First-principles data

crystal; symmetry; theory; remark; magnetization M [μB per atom]
Ni₂TaSe₂S; No. 11; r²SCAN+rVV10; -; 0.0
NiAuIn2; P-3m1; r²SCAN; -; 0.0
tantalum dihydride; No. 225; r²SCAN; -; 0.0
In₃CuSb₂Te₂; No. 115; HSE; -; 0.0
Cd₄Ag₇LiSi₄Te₈Se₈; No. 1; r²SCAN+rVV10; -; 0.0
CuAsTe; No. 62; r²SCAN+rVV10; -; 0.0
intermetallic Zr₈MnCu; No. 164; r²SCAN; -; 0.0
sodium hexafluoroarsenate; No. 225; r²SCAN+rVV10; -; 0.0
CaPd₂Si₂ (calcium palladium silicide); No. 139; r²SCAN; -; 0.0
Sc₃BiO (scandium bismuth oxide); No. 221; r²SCAN+rVV10; the magnetic order is undecided; 0.4
LaNi2Cu2Al; Cmmm; r²SCAN; -; 0.0
YSbSe₃; No. 160; r²SCAN+rVV10; -; 0.0
Mn4GeP; Pnma; r²SCAN; -; 0.3
Zn₃SeS₂; No. 44; r²SCAN; -; 0.0
Ba10Bi4O3; I4/mmm; r²SCAN+rVV10; -; 0.0
SbSiTe3; R-3; HSE06+D3; -; 0.0
Fe2V4O13; P21/c; r²SCAN+U; -; 0.0
Ca₅UN₅ (calcium uranium nitride); No. 12; r²SCAN+rVV10; the magnetic order is undecided; 0.1
intermetallic Sc₆Rh₇Ga₁₆; No. 225; r²SCAN; -; 0.0
intermetallic YHf₂In₄; No. 139; r²SCAN+rVV10; -; 0.0
Ba2(O2)F2; Cmce; HSE; -; 0.0
intermetallic UFe₂Al₁₀; No. 63; r²SCAN; the magnetic order is undecided; 0.0
ScTi₃As₂ (scandium titanium arsenide); No. 107; r²SCAN; -; 0.0
intermetallic Hf₃Co₂Zn₃; No. 189; r²SCAN; -; 0.0